DFT results

Q: What does DFT (r2SCAN) give for Ta in an interstitial position (Taᵢ) in gallium(III) nitride (μ_tot(q = +2) = 1 μB, μ_tot(q = +1) = 0 μB, q = +1 in a metastable atomic configuration) (remark: the same atoms are lower as another defect; one charge would lose its carrier to a band; from an extrapolated curve; such values missed their lab check)?
A: The structural relaxation energy of the q = +1 state from the atomic positions of the q = +2 state is 0.69 eV.

Task: estimate the DD-r2SCAN result for Al on N's site in wurtzite AlN (P63mc) (net spin 1 μB at charge +3 and 0 μB at charge +2, in a metastable form at charge +2) (remark: one charge is never the lowest (negative U); a lower electronic state was found; such values missed their lab check).
Answer: structural relaxation energy of the q = +3 state from the atomic positions of the q = +2 state 0.87 eV, HR factor, q = +3, starting at the q = +2 geometry 18, ħΩ (charge +3, +3/+2 configuration coordinate) 42 meV, structural relaxation energy of the q = +2 state from the atomic positions of the q = +3 state 0.89 eV, HR factor, q = +2, starting at the q = +3 geometry 17 and ħΩ (charge +2, +3/+2 configuration coordinate) 44 meV

Q: What does DFT (r2SCAN) give for the Li-vacancy pair (Li_{Ga}–V_{O}) in beta-gallium(III) oxide (3 Ga around the O site (mean 1.91 Å) and 6 O around the Ga site (mean 2.00 Å), M = 1 μ_B for charge -1, 0 μ_B for charge -2, charge -2 in its metastable form) (remark: one charge is never the lowest (negative U); such values missed their lab check)?
A: The structural relaxation energy of the q = -1 state from the atomic positions of the q = -2 state is 1.65 eV, the HR factor, q = -1, starting at the q = -2 geometry is 60, the ħΩ (charge -1, -1/-2 configuration coordinate) is 24 meV, the structural relaxation energy of the q = -2 state from the atomic positions of the q = -1 state is 1.16 eV, the HR factor, q = -2, starting at the q = -1 geometry is 42 and the ħΩ (charge -2, -1/-2 configuration coordinate) is 23 meV.

Task: estimate the hybrid DFT (HSE06) result for an O interstitial (Oᵢ) in hafnia (Pca2₁) (μ_tot(q = +2) = 0 μB, μ_tot(q = +1) = 1 μB, q = +2 in a metastable atomic configuration) (remark: one charge is never the lowest (negative U); such values missed their lab check).
Answer: structural relaxation energy of the q = +1 state from the atomic positions of the q = +2 state 4.35 eV

Q: What does DFT (r2SCAN) give for the N-S pair (N_{Si}–S_{Si}) in silicon (M_tot = 0 μ_B at q = +1, M_tot = 1 μ_B at q = 0) (remark: depends on the cell's size; such values missed their lab check)?
A: The structural relaxation energy of the q = +1 state from the atomic positions of the q = 0 state is 0.02 eV, the HR factor, q = +1, starting at the q = 0 geometry is 0.61, the ħΩ (charge +1, +1/0 configuration coordinate) is 27 meV, the structural relaxation energy of the q = 0 state from the atomic positions of the q = +1 state is 0.02 eV, the HR factor, q = 0, starting at the q = +1 geometry is 0.58 and the ħΩ (charge 0, +1/0 configuration coordinate) is 26 meV.

Task: estimate the hybrid DFT (HSE06) result for a N dopant on an O site (N_{O}) in cubic yttria (M_tot = 0 μ_B at q = +1, M_tot = 1 μ_B at q = 0) (remark: one charge is never the lowest (negative U); the spin is unsure; a lower electronic state was found; such values missed their lab check).
Answer: structural relaxation energy of the q = +1 state from the atomic positions of the q = 0 state 1.96 eV and structural relaxation energy of the q = 0 state from the atomic positions of the q = +1 state 4.23 eV

Q: What does HISS give for the Zn-vacancy pair (Zn_{Ga}–V_{As}) in gallium(III) arsenide (M_tot = 1 μ_B at q = -1, M_tot = 0 μ_B at q = -2) (remark: one charge is never the lowest (negative U); such values missed their lab check)?
A: The structural relaxation energy of the q = -1 state from the atomic positions of the q = -2 state is 0.60 eV and the structural relaxation energy of the q = -2 state from the atomic positions of the q = -1 state is 0.58 eV.

Task: estimate the DD-r2SCAN result for the Mo-vacancy pair (Mo_{In}–V_{In}) in bixbyite indium(III) oxide (on In bonded to 6 O at 2.19 Å on average and In bonded to 6 O at 2.19 Å on average, magnetization 0 μB per cell at charge +2 and 1 μB per cell at charge +1, not the lowest-energy form at charge +1) (remark: one charge is never the lowest (negative U); such values missed their lab check).
Answer: structural relaxation energy of the q = +2 state from the atomic positions of the q = +1 state 1.07 eV, HR factor, q = +2, starting at the q = +1 geometry 28, ħΩ (charge +2, +2/+1 configuration coordinate) 35 meV, structural relaxation energy of the q = +1 state from the atomic positions of the q = +2 state 1.19 eV, HR factor, q = +1, starting at the q = +2 geometry 32 and ħΩ (charge +1, +2/+1 configuration coordinate) 33 meV

Q: What does DFT (r2SCAN) give for an As-vacancy complex (As_{C}–V_{C}) in diamond (carbon) (M_tot = 2 μ_B at q = +1, M_tot = 1 μ_B at q = 0) (remark: such values missed their lab check)?
A: The structural relaxation energy of the q = +1 state from the atomic positions of the q = 0 state is 0.05 eV, the HR factor, q = +1, starting at the q = 0 geometry is 0.49, the ħΩ (charge +1, +1/0 configuration coordinate) is 109 meV and the ħΩ (charge 0, +1/0 configuration coordinate) is 107 meV.